## SiGe (Pmma)
PET-OMat-S (machine-learned potential) results
isotropic shear modulus μ (Hill approximation): 52.20 GPa
Hill Young's modulus EH: 126.2 GPa
Poisson's ratio from the Hill-averaged bulk and shear moduli: 0.209
estimated Vickers hardness (empirical correlation): 7.882 GPa
polycrystalline longitudinal elastic wave velocity vl: 6.099 km/s
polycrystalline transverse sound velocity: 3.701 km/s

## MgHgIn4S8 (F-43m), +4.5% (110) biaxial strain, out-of-plane dimension fixed
DFT (PBEsol) results
orientationally averaged effective hole mass (harmonic average): 1.012 m0
total energy per atom referenced to zero strain: 41.57 meV atom⁻¹
mean in-plane stress σ∥ (positive = tensile): 5.880 GPa